r2SCAN meta-GGA run on cubic CaF2 (Fm-3m, No. 225), cleavage on the (211) plane, fluorite phase, cleavage across a 1.11 Å interlayer gap, exposing calcium and fluorine on each face (remark: on a k-mesh that may miss the band edges) finished: calculated energy gap Eg with the separation across the cleavage plane rigidly increased by 1.4 Å = 5.78 eV, calculated energy gap Eg with the separation across the cleavage plane rigidly increased by 1.9 Å = 5.08 eV, calculated energy gap Eg with the separation across the cleavage plane rigidly increased by 2.6 Å = 4.42 eV, calculated energy gap Eg with the separation across the cleavage plane rigidly increased by 3.6 Å = 3.97 eV
HSE06 on r2SCAN geometries run on BN (F-43m), in tension along [111], other stresses relaxed (remark: on a coarse k-mesh that may miss the band edges) finished: band gap at the r2SCAN maximum stress = 5.38 eV